clean Ge(100)-p(2×2) surface with asymmetric dimers, O atom (bonded to 2 Ge of the surface) of reacted O2 (split into 2 × O (on Ge)), coverage = 0.78/nm2 by r2SCAN+rVV10 (remark: other products may be lower) -> interatomic distance of the O-Ge bond (adsorbate to substrate) 1.81 angstrom, height along the surface normal, measured from the adsorbate-free slab's topmost heavy atom 0.0 angstrom